Simulation summary

DFT (r2SCAN) predicts that Ca$_{3}$Au$_{4}$Zn$_{7}$ (No. 12) (remark: metallic, and in good metals electrons carry most of the heat) has a K/G of 2.88, a speed of longitudinal sound waves of 3.63 km/s, a transverse acoustic velocity of 1.77 km/s, a mean sound speed of 1.99 km/s, a θ$_{D}$ of 222 K and a lower limit of lattice thermal conductivity of 0.56 W/(m·K). r²SCAN+rVV10 predicts that C$_{22}$H$_{18}$CuLu$_{2}$N$_{2}$O$_{18}$ (No. 2) has a K/G of 2.04, a speed of longitudinal sound waves of 3.66 km/s, a transverse acoustic velocity of 1.99 km/s, a mean sound speed of 2.22 km/s, a θ$_{D}$ of 308 K and a lower limit of lattice thermal conductivity of 0.92 W/(m·K). DFT (r2SCAN) gives BaMg$_{3}$In$_{3}$ (No. 59) (remark: metallic, and in good metals electrons carry most of the heat) a K/G of 1.54, a speed of longitudinal sound waves of 3.89 km/s, a transverse acoustic velocity of 2.29 km/s, a mean sound speed of 2.54 km/s, a θ$_{D}$ of 251 K and a lower limit of lattice thermal conductivity of 0.52 W/(m·K). DFT (r2SCAN) gives HfZrAs$_{2}$ (No. 164) (remark: metallic, and in good metals electrons carry most of the heat) a K/G of 1.82, a speed of longitudinal sound waves of 5.10 km/s, a transverse acoustic velocity of 2.87 km/s, a mean sound speed of 3.20 km/s, a θ$_{D}$ of 350 K and a lower limit of lattice thermal conductivity of 0.82 W/(m·K). DFT (r2SCAN) predicts that Cu$_{2}$MnS$_{3}$ (No. 43) (remark: metallic, and in good metals electrons carry most of the heat) has a K/G of 4.10, a speed of longitudinal sound waves of 4.91 km/s, a transverse acoustic velocity of 2.11 km/s, a mean sound speed of 2.38 km/s, a θ$_{D}$ of 269 K and a lower limit of lattice thermal conductivity of 0.73 W/(m·K). DFT (r2SCAN) gives Nb$_{3}$Co$_{6}$Si$_{2}$ (No. 229) (remark: metallic, and in good metals electrons carry most of the heat) a K/G of 1.55, a speed of longitudinal sound waves of 6.73 km/s, a transverse acoustic velocity of 3.96 km/s, a mean sound speed of 4.39 km/s, a θ$_{D}$ of 565 K and a lower limit of lattice thermal conductivity of 1.5 W/(m·K). r²SCAN+rVV10 predicts that HgAsP (P3m1) has a K/G of 2.18, a speed of longitudinal sound waves of 2.68 km/s, a transverse acoustic velocity of 1.43 km/s, a mean sound speed of 1.59 km/s, a θ$_{D}$ of 162 K and a lower limit of lattice thermal conductivity of 0.36 W/(m·K). r²SCAN+rVV10 gives KTl$_{5}$Br$_{6}$ (No. 12) a K/G of 3.06, a speed of longitudinal sound waves of 2.26 km/s, a transverse acoustic velocity of 1.08 km/s, a mean sound speed of 1.21 km/s, a θ$_{D}$ of 109 K and a lower limit of lattice thermal conductivity of 0.23 W/(m·K). r²SCAN+U gives NiP$_{4}$O$_{12}$ (No. 15) a K/G of 1.45, a speed of longitudinal sound waves of 5.08 km/s, a transverse acoustic velocity of 3.05 km/s, a mean sound speed of 3.37 km/s, a θ$_{D}$ of 432 K and a lower limit of lattice thermal conductivity of 1.2 W/(m·K). DFT (r2SCAN) gives Zn8Se7S (F-43m) a K/G of 2.17, a speed of longitudinal sound waves of 4.57 km/s, a transverse acoustic velocity of 2.44 km/s, a mean sound speed of 2.73 km/s, a θ$_{D}$ of 288 K and a lower limit of lattice thermal conductivity of 0.66 W/(m·K). r²SCAN+U predicts that VWF$_{6}$ (No. 148) has a K/G of 1.26, a speed of longitudinal sound waves of 3.21 km/s, a transverse acoustic velocity of 1.99 km/s, a mean sound speed of 2.19 km/s, a θ$_{D}$ of 274 K and a lower limit of lattice thermal conductivity of 0.70 W/(m·K). DFT (r2SCAN) gives HfPdAg (P4/nmm) (remark: metallic, and in good metals electrons carry most of the heat) a K/G of 2.54, a speed of longitudinal sound waves of 4.29 km/s, a transverse acoustic velocity of 2.18 km/s, a mean sound speed of 2.44 km/s, a θ$_{D}$ of 279 K and a lower limit of lattice thermal conductivity of 0.71 W/(m·K).